Computed values

Formula & Space group & Case & Functional & Remark & Result \\
\hline
MnZrSr$_{2}$O$_{6}$ & #225 & La dopant on a Sr site, 1 out of 8 & vdW-DF-C09 & not the ground state & total magnetic moment per cell 11 Bohr magnetons; largest local spin magnetic moment μ$_{spin}$ 2.383 Bohr magnetons \\
Sb2S3 & P-1 & Si substituting for Sb (site 3 of 4), 1 in 16 & r²SCAN+D3(BJ) & - & total magnetic moment per cell 1 Bohr magnetons; largest local spin magnetic moment μ$_{spin}$ 0.252 Bohr magnetons \\
Mn$_{3}$Cs$_{2}$Te$_{4}$ & #72 & neutral Mn vacancy (site 2 of 2), 36-atom simulation cell & r²SCAN+rVV10 & not the ground state & total magnetic moment per cell 53 Bohr magnetons; largest local spin magnetic moment μ$_{spin}$ 4.537 Bohr magnetons \\
ordered Sr$_{0.75}$Ca$_{0.25}$O & #221 & N dopant on an O site (next to 6 Sr), 1 out of 16 & r²SCAN+D4 & - & total magnetic moment per cell 1 Bohr magnetons; largest local spin magnetic moment μ$_{spin}$ 0.805 Bohr magnetons \\
Bi$_{2}$SrO$_{4}$ & #12 & P dopant on an O site (site 2 of 4), 1 out of 16 & DFT (LDA) & - & total magnetic moment per cell 1 Bohr magnetons; largest local spin magnetic moment μ$_{spin}$ 0.320 Bohr magnetons \\
RhPtCuAl & F-43m & Ni substituting for Cu, 1 in 8 & DFT-PBEsol & doubtful & total magnetic moment per cell 0.972 Bohr magnetons \\
Nb$_{2}$LuYO$_{8}$ & #3 & neutral Nb vacancy (site 2 of 2), 24-atom simulation cell & DFT-r2SCAN & - & total magnetic moment per cell 5 Bohr magnetons \\
CuC$_{2}$N$_{3}$ & #63 & Fe dopant on a Cu site, 1 out of 6 & r²SCAN+D3(BJ) & doubtful & total magnetic moment per cell 3 Bohr magnetons; largest local spin magnetic moment μ$_{spin}$ 2.888 Bohr magnetons \\
stannite-type SnZnAg$_{2}$S$_{4}$ & - & Mn dopant on an Ag site, 1 out of 8 & r²SCAN+rVV10 & doubtful: the moment doesn't fit the electron count, so bands are partly filled on this k-mesh & total magnetic moment per cell 4.636 Bohr magnetons; largest local spin magnetic moment μ$_{spin}$ 4.322 Bohr magnetons \\
SrBi2Al2O7 & R32 & Ge substituting for Al, 1 in 8 & MVS & doubtful & total magnetic moment per cell 0.495 Bohr magnetons; largest local spin magnetic moment μ$_{spin}$ 0.034 Bohr magnetons \\
In3N2As & P3m1 & Sn substituting for As (site 2 of 2), 1 in 6 & SOGGA & doubtful & total magnetic moment per cell 0.198 Bohr magnetons; largest local spin magnetic moment μ$_{spin}$ 0.031 Bohr magnetons \\
FeNaSe$_{2}$O$_{8}$ & #12 & F dopant on an O site (site 3 of 3), 1 out of 24 & LDA+U & - & total magnetic moment per cell 14 Bohr magnetons; largest local spin magnetic moment μ$_{spin}$ 4.051 Bohr magnetons \\